Crystal; Space group; Functional; Result
Ba4SiSb4; P42/nmc, No. 137; r2SCAN+rVV10; "n-type DOS effective mass 0.91 m_e; Nc at 300 K 2.2e+19 cm⁻³; E_CB2 − E_CB1 0.32 eV; effective hole mass 0.70 m_e; mh* (DOS) 1.4 m_e; effective DOS Nv (T = 300 K) 4.2e+19 cm⁻³"
Mn4MgSi8O22; P1, No. 1; r2SCAN+U; "n-type DOS effective mass 8.0 m_e; Nc at 300 K 5.7e+20 cm⁻³; separation between the lowest conduction band and the next one of the same spin 1.88 eV; spin splitting between the conduction band edges 0.02 eV; effective hole mass 4.4 m_e; mh* (DOS) 4.9 m_e"
calcio-olivine (Ca2SiO4); -; DFT (r2SCAN); "n-type DOS effective mass 0.59 m_e; Nc at 300 K 1.1e+19 cm⁻³; E_CB2 − E_CB1 0.88 eV; effective hole mass 4.4 m_e; mh* (DOS) 7.3 m_e; effective DOS Nv (T = 300 K) 5e+20 cm⁻³"
Cs2UI2Cl4; I4/mmm; r2SCAN+U; "n-type DOS effective mass 20 m_e; Nc at 300 K 2.3e+21 cm⁻³; separation between the lowest conduction band and the next one of the same spin 0.36 eV; spin splitting between the conduction band edges 0.94 eV; effective hole mass 12 m_e; mh* (DOS) 6.9 m_e"
VCu3Se2S2; Cmm2, No. 35; DFT (r2SCAN); "n-type DOS effective mass 3.6 m_e; Nc at 300 K 1.7e+20 cm⁻³; E_CB2 − E_CB1 0.08 eV; effective hole mass 0.83 m_e; mh* (DOS) 1.1 m_e; effective DOS Nv (T = 300 K) 2.9e+19 cm⁻³"
CdTl2Br3Cl; Immm, No. 71; r2SCAN+rVV10; "n-type DOS effective mass 0.35 m_e; Nc at 300 K 5.3e+18 cm⁻³; E_CB2 − E_CB1 1.83 eV; effective hole mass 0.85 m_e; mh* (DOS) 2.4 m_e; effective DOS Nv (T = 300 K) 9.2e+19 cm⁻³"
Be3TbP3; R-3, No. 148; DFT (r2SCAN); "n-type DOS effective mass 1.5 m_e; Nc at 300 K 4.8e+19 cm⁻³; E_CB2 − E_CB1 0.46 eV; effective hole mass 0.34 m_e; mh* (DOS) 0.60 m_e; effective DOS Nv (T = 300 K) 1.2e+19 cm⁻³"
KBS2; R-3c, No. 167; DFT (r2SCAN); "n-type DOS effective mass 8.5 m_e; Nc at 300 K 6.2e+20 cm⁻³; E_CB2 − E_CB1 0.00 eV; effective hole mass 1.3 m_e; mh* (DOS) 1.5 m_e; effective DOS Nv (T = 300 K) 4.8e+19 cm⁻³"
Cs2Cr2O7; C2/c; DFT (r2SCAN); "n-type DOS effective mass 16 m_e; Nc at 300 K 1.6e+21 cm⁻³; E_CB2 − E_CB1 0.00 eV; effective hole mass 39 m_e; mh* (DOS) 24 m_e; effective DOS Nv (T = 300 K) 2.9e+21 cm⁻³"
KNBr; C2/m, No. 12; r2SCAN+rVV10; "n-type DOS effective mass 6.4 m_e; Nc at 300 K 4e+20 cm⁻³; E_CB2 − E_CB1 0.13 eV; effective hole mass 2.6 m_e; mh* (DOS) 2.8 m_e; effective DOS Nv (T = 300 K) 1.1e+20 cm⁻³"
NaMn(SeO4)2; C2/m; DFT (r2SCAN); "n-type DOS effective mass 13 m_e; Nc at 300 K 1.1e+21 cm⁻³; separation between the lowest conduction band and the next one of the same spin 1.13 eV; effective hole mass 33 m_e; mh* (DOS) 17 m_e; effective DOS Nv (T = 300 K) 1.8e+21 cm⁻³"
NpK3Cs2O6; C2/m, No. 12; DFT (r2SCAN); "n-type DOS effective mass 39 m_e; Nc at 300 K 6.1e+21 cm⁻³; E_CB2 − E_CB1 0.90 eV; effective hole mass 6.3 m_e; mh* (DOS) 11 m_e; effective DOS Nv (T = 300 K) 9.4e+20 cm⁻³"
EuCaH2I2; P4mm, No. 99; r2SCAN+rVV10; "n-type DOS effective mass 0.37 m_e; Nc at 300 K 5.6e+18 cm⁻³; separation between the lowest conduction band and the next one of the same spin 0.04 eV; spin splitting between the conduction band edges 0.04 eV; mh* (DOS) 34 m_e; effective DOS Nv (T = 300 K) 5e+21 cm⁻³"
Nd3CuSiS7; P63; DFT (r2SCAN); "n-type DOS effective mass 1.3 m_e; Nc at 300 K 3.6e+19 cm⁻³; E_CB2 − E_CB1 0.57 eV; effective hole mass 2.1 m_e; mh* (DOS) 3.2 m_e; effective DOS Nv (T = 300 K) 1.4e+20 cm⁻³"
Sc3TeCl7; P3m1; r2SCAN+rVV10; "n-type DOS effective mass 7.6 m_e; Nc at 300 K 5.2e+20 cm⁻³; E_CB2 − E_CB1 0.00 eV; effective hole mass 3.1 m_e; mh* (DOS) 4.7 m_e; effective DOS Nv (T = 300 K) 2.6e+20 cm⁻³"
MoRb3N3; Cmcm, No. 63; DFT (r2SCAN); "n-type DOS effective mass 1.0 m_e; Nc at 300 K 2.6e+19 cm⁻³; E_CB2 − E_CB1 1.01 eV; effective hole mass 6.5 m_e; mh* (DOS) 11 m_e; effective DOS Nv (T = 300 K) 9.2e+20 cm⁻³"
monoclinic Pb2KBr5; -; r2SCAN+rVV10; "n-type DOS effective mass 2.8 m_e; Nc at 300 K 1.2e+20 cm⁻³; E_CB2 − E_CB1 0.00 eV; effective hole mass 1.9 m_e; mh* (DOS) 2.9 m_e; effective DOS Nv (T = 300 K) 1.3e+20 cm⁻³"
Sc2Se3O9; P63/m, No. 176; DFT (r2SCAN); "n-type DOS effective mass 1.4 m_e; Nc at 300 K 4.2e+19 cm⁻³; E_CB2 − E_CB1 0.32 eV; effective hole mass 6.9 m_e; mh* (DOS) 14 m_e; effective DOS Nv (T = 300 K) 1.3e+21 cm⁻³"
Zr4Rb5F21; P21, No. 4; DFT (r2SCAN); "n-type DOS effective mass 16 m_e; Nc at 300 K 1.7e+21 cm⁻³; E_CB2 − E_CB1 0.00 eV; mh* (DOS) 23 m_e; effective DOS Nv (T = 300 K) 2.8e+21 cm⁻³; energy separation ΔE to the next valence band 0.00 eV"
Cs2AsTe3; P21/c, No. 14; r2SCAN+rVV10; "n-type DOS effective mass 1.7 m_e; Nc at 300 K 5.5e+19 cm⁻³; E_CB2 − E_CB1 0.14 eV; effective hole mass 1.5 m_e; mh* (DOS) 1.6 m_e; effective DOS Nv (T = 300 K) 5.1e+19 cm⁻³"
IrAgF5; C2/c, No. 15; DFT (r2SCAN); "n-type DOS effective mass 21 m_e; Nc at 300 K 2.3e+21 cm⁻³; separation between the lowest conduction band and the next one of the same spin 0.00 eV; effective hole mass 4.1 m_e; mh* (DOS) 4.3 m_e; effective DOS Nv (T = 300 K) 2.3e+20 cm⁻³"
Na5Ca2AlP4O16; Cc, No. 9; DFT (r2SCAN); "n-type DOS effective mass 0.52 m_e; Nc at 300 K 9.4e+18 cm⁻³; E_CB2 − E_CB1 1.56 eV; effective hole mass 8.0 m_e; mh* (DOS) 5.8 m_e; effective DOS Nv (T = 300 K) 3.5e+20 cm⁻³"
PaHgRb2Cl6; R3, No. 146; r2SCAN+rVV10; "n-type DOS effective mass 14 m_e; Nc at 300 K 1.4e+21 cm⁻³; separation between the lowest conduction band and the next one of the same spin 0.00 eV; spin splitting between the conduction band edges 0.37 eV; mh* (DOS) 20 m_e; effective DOS Nv (T = 300 K) 2.2e+21 cm⁻³"
wurtz-kesterite ZnLi2GeSe4; -; DFT (r2SCAN); "n-type DOS effective mass 1.6 m_e; Nc at 300 K 5.2e+19 cm⁻³; E_CB2 − E_CB1 0.00 eV; effective hole mass 0.99 m_e; mh* (DOS) 1.2 m_e; effective DOS Nv (T = 300 K) 3.3e+19 cm⁻³"